| compound | space group | case | theory | remark | result |
|---|---|---|---|---|---|
| Ti5Si3 | P63/mcm | Sn on Si's site, rich limits set by the pure elements or spontaneous vacancies, ignoring other compounds | RPBE on r2SCAN geometries | not checked against measurements | dissolution energy of Sn from bulk Sn (Ti-rich) -0.50 eV; dissolution energy of Sn from bulk Sn (Si-rich) 1.50 eV |
| the gas-phase dissociative electron attachment e⁻ + SF2Cl → SF2⁻ + Cl | - | - | B2GP-PLYP-D3(BJ)//ωB97X-D3(BJ) | not checked against measurements | thermochemical threshold at 0 K -0.54 eV |
| reaction H2O* + O* → 2 OH* on Si-terminated C54-TiSi2(111) | - | - | r2SCAN+rVV10//rev-vdW-DF2 | the same calculation in rev-vdW-DF2 missed its lab check | activation energy relative to the separately adsorbed reactants 0.08 eV |
| polar o-HfO<sub>2</sub> with 6.25% of the cations replaced by Al and 1.56% of the O sites left vacant as compensation | - | on a (111) polar-phase template at +3% epitaxial strain, in its own energetically favored orientation, one Hf<sub>30</sub>Al<sub>2</sub>O<sub>63</sub> quasirandom configuration | HSE06 on r2SCAN+rVV10 geometries | not checked against measurements; the best-oriented polar phase is strongly distorted | calculated bandgap energy (counting any defect levels) 5.4 eV |
| amorphous SiO2 with 4.1 OH per nm² | - | (cyclopentadienyl)tris(dimethylamido)hafnium adsorbed on a full inhibitor layer of bis(dimethylamino)dimethylsilane (bound by SiMe2(NMe2)2 + H* → SiC4H12N* + C2H7N; 2.1 per nm²), less one molecule per cell,, 1.45 nm² cell, gas at 10 Pa | transition-state theory on ωB97M-V//r2SCAN+rVV10 | not checked against measurements; one patch of a glass that a learned potential made; the reference layer relaxed to a lower form; the slab has a lower form; with estimated vibrations | log10 of the equilibrium fractional coverage by the intact molecule at 250 °C, ignoring reactions -6.7 |
| am-Al<sub>2</sub>O<sub>3</sub> with a surface OH concentration of 7.2 per nm² | - | C atom (bonded to N and 3 C) of intact adsorbed tBuNH2, 0.90 nm⁻² coverage | HSE06 ΔSCF on r2SCAN+rVV10 geometries | one small patch, and a learned potential made the glass; the surface is metastable, as it has a lower form | C 1s binding energy (referenced to the vacuum level of the adsorbate-free surface, calibrated to one measured line) 292.13 eV |
| gaseous Cd(OH)⁺ | - | singlet, cation of: hydroxocadmium | ωB97X-D3(BJ) | - | harmonic wavenumber of normal mode 1 of 3 in order of increasing frequency 608 1/cm; harmonic wavenumber of normal mode 2 of 3 in order of increasing frequency 897 1/cm; harmonic wavenumber of normal mode 3 of 3 in order of increasing frequency 3807 1/cm |
| amorphous InGaZnO_x (In/Ga/Zn molar ratio 5/1/3) | - | O atom (bonded to 3 In and 1 Zn; 3.48 Å from the defect) at an O vacancy holding one H (charge +1; as H on metal; the missing O was bonded to 2 In and 1 Zn; nearest metals In at 2.1 Å, In at 2.1 Å, Zn at 2.2 Å, In at 3.2 Å and Zn at 3.2 Å) | LAK on r2SCAN geometries | such values missed their lab check; a learned potential made the glass | electric quadrupole coupling constant C_Q of the O-17 nucleus -0.89 MHz |
| gas-phase reaction W2O4Cl4 → 2 WO2Cl2 | - | - | rev-vdW-DF2//PBE0-D3(BJ) | not checked against measurements | dissociation enthalpy ΔH<sub>diss</sub> at 298 K 53.1 kJ/mol |
| Ni (nickel) | No. 225 | substitutional Os (Ni site) at the 1/2⟨110⟩ dislocation of edge character, b = 1/2⟨110⟩, line direction ⟨112⟩, slip plane (111), defect spacing of 8.7 Å along the line | r2SCAN on RPBE geometries | this method missed its lab check | defect–dislocation interaction energy, with attraction counted as positive 0.20 eV |
| clean Rh(111) surface | - | C atom (in CH3; bonded to 3 H, and to 2 Rh of the surface) of reacted GaMe3 (split into CH3Ga (on Rh) and 2 × CH3 (on Rh)), 1.01 nm⁻² coverage | r2SCAN+rVV10 | other products may be lower | smallest bonded C–H distance 1.09 Å; distance from C to its farthest bonded H neighbor 1.16 Å; smallest r(C–Rh) to a substrate atom 2.12 Å; max. C-Rh bond length (adsorbate-substrate) 2.30 Å; Δz above the uppermost heavy atom of the adsorbate-free surface 1.9 Å |
| hydroxylated (001)-oriented monoclinic HfO<sub>2</sub> surface with 7.6 × 10¹⁴ bridging OH/cm² | - | band of the antisymmetric Hf-O stretch of O bonded to three Hf (mixed with the bend of OH bonded to three Hf; skeletal bend at Hf bonded to three Cl and three O; the 2nd highest in wavenumber of 3 such; one mode per cell) at the reacting site after the step O-H* + HfCl4 → O-HfCl3* + HCl, 1.1 nm² per periodic cell | PBEsol | not checked against measurements; the product may have lower forms; less sure, as it couples to atoms that were held; rough, from few k-points | total in-plane IR intensity per cell (both components added) 140 km/mol |
| hexagonal indium nitride | - | germanium on the indium site, direction-averaged, defect charge +1, carrier-phonon scattering not included | PBEsol (partly with r2SCAN force constants) + T-matrix and Boltzmann transport | the same calculation in r2SCAN missed its lab check on dopants that give free carriers; the defect's scattering is probably a little low; the host's gap nearly or wholly closes in this functional | lattice thermal conductivity at 300 K for a defect concentration of 1 × 10¹⁷ cm⁻³ 112 W/m-K; phonon thermal conductivity at 300 K and a defect density of 1 × 10¹⁸ cm⁻³ 111 W/m-K; lattice thermal conductivity κ<sub>l</sub> (300 K, 1e19 defects/cm³) 100 W/m-K; lattice thermal conductivity at 300 K for a defect concentration of 1 × 10²⁰ cm⁻³ 67.2 W/m-K; κ<sub>ph</sub> (T = 300 K, n<sub>def</sub> = 1 × 10²¹ cm⁻³) 29.5 W/m-K |
| low-density a-InGaZnO<sub>4</sub> (ρ = 5.24 g/cm³) | - | O atom (neighbours Ga at 1.85 Å (which has 4 O), Zn at 1.94 Å (4 O), In at 2.15 Å (4 O); 2.47 Å from the defect) at an O vacancy (charge +2; the missing O was bonded to 1 In, 1 Ga and 1 Zn; nearest metals In at 2.3 Å, Zn at 2.4 Å, Ga at 2.8 Å, In at 3.1 Å and Ga at 3.4 Å), spectral broadening 1 eV, measured ZnO peak used as the energy calibration standard | r2SCAN with a full core hole | such values missed their lab check; a learned potential made the glass | E<sub>onset</sub> (O K-edge, σ = 0.25 Mb) 531.61 eV; normalized first moment of the O K-edge XAS spectrum over 528–548 eV 538.26 eV; O K-edge NEXAFS peak position (1st of 3) 533.2 eV; energy of the 2nd of 3 maxima in the oxygen K-edge X-ray absorption spectrum 537.4 eV; photon energy at the 3rd of 3 O K-edge absorption maxima 544.4 eV |
| gas-phase dissociation SnCl4(NMe3)⁺ (in loosely held pieces) → SnCl3(NMe3) + Cl⁺ | - | - | ωB97M-V//ωB97X-D3(BJ) | not checked against measurements | dissociation energy D_0 8.15 eV |
| the reaction Mo(NH2)I* → Mo(HI)(NH)* on Mo/N-terminated β-Mo2N(001) | - | - | r2SCAN+rVV10//rev-vdW-DF2 | this method puts whole depositions too far uphill; the program warned about an electronic state | reaction energy relative to isolated adsorbed species, without coadsorbate interactions 2.62 eV |
| Ru(CO)<sub>5</sub>* on Al-terminated RuAl(100) | - | - | r2SCAN+rVV10//rev-vdW-DF2 | the same calculation in rev-vdW-DF2 missed its lab check on binding energies | G<sub>ads</sub> (harmonic), 10 Pa, 200 °C -0.78 eV; G<sub>ads</sub> (harmonic), 10 Pa, 300 °C -0.46 eV; G<sub>ads</sub> (harmonic), 10 Pa, 400 °C -0.14 eV |
| butane adsorbed on bare Cu(111) | - | undissociated, 1.14 molecules/nm² | r2SCAN+rVV10 | - | net Bader charge of the adsorbate -0.05 e; ΔΦ<sub>ads</sub> -0.52 eV |
| unsupported 8-cation-layer ZrO<sub>2</sub> (100) slab cleaved from the tetragonal P42/nmc phase | - | indexed with a = 3.6 Å, b = 3.6 Å, c = 5.2 Å, 1 × (O → NH) per 37 Å² on each surface | r2SCAN+rVV10 | not checked against measurements | ΔE<sub>bulk</sub> of the parent phase relative to the m-phase (P21/c) 60.9 meV per cation |
| gas-phase dissociative electron attachment e⁻ + Cu(NEtMe) → Cu⁻ + NEtMe | - | - | PBE0-D3(BJ)//ωB97X-D3(BJ) | not checked against measurements | thermochemical threshold at 0 K 0.65 eV |
| monoclinic gallium oxide | - | manganese on the gallium site, charge 0, spin 2, on the Ga site with 6 O at a mean 2.00 Å, about C1 symmetry, nucleus: Ga with 6 O at 1.94 to 2.07 Å, 3.06 Å from the atom with the most spin, mean of 2 alike | DD-PBE0 on HSE06 geometries | - | ⁶⁹Ga nuclear quadrupole coupling eQV_zz/h 10.9 MHz; ∫(ρ↑ − ρ↓) dV over the atom's Voronoi cell 0.003 electrons |
| Al<sub>0.25</sub>Ga<sub>0.75</sub>N with SiO<sub>2</sub> films on its polar faces | - | Al atom (bonded to 4 N at 1.88 to 1.93 Å; 1.4 Å into the Al0.25Ga0.75N from the interface at the N face (000-1) of Al0.25Ga0.75N) in a stack | r2SCAN ΔSCF on HSE06 geometries | atoms' shifts narrowly missed their lab check; one small model of the interface; the frozen core made Al's shifts 12% off in test molecules | Al 2p core-level shift with respect to the mean binding energy in the Al<sub>0.25</sub>Ga<sub>0.75</sub>N interior 0.26 eV |
| amorphous InGaZnO_x (In/Ga/Zn molar ratio 3/1/1) | - | H atom (neighbours In at 1.79 Å (which has 5 O), Ga at 1.84 Å (4 O); nearest O at 2.37 and 2.44 Å) at interstitial H (charge -1; as H on metal; nearest metals In at 1.8 Å, Ga at 1.8 Å, In at 3.1 Å, Ga at 3.1 Å and In at 3.4 Å) | r2SCAN | such values missed their lab check, which had only other elements; a learned potential made the glass; usually not the lowest form at this charge | ²H C_Q 0.057 MHz; asymmetry parameter η of the electric field gradient tensor 0.44 |
| isolated neutral Li–Au diatomic system | - | lowest electronic state found, head-on collision, vs. center-of-mass energy | scalar-relativistic CCSD(T) | not checked against measurements | r<sub>min</sub> at 1 eV 1.520 Å; r<sub>min</sub> at 3 eV 1.425 Å; r<sub>min</sub> at 10 eV 1.237 Å; r<sub>min</sub> at 30 eV 1.013 Å; r<sub>min</sub> at 100 eV 0.756 Å; r<sub>min</sub> at 300 eV 0.545 Å |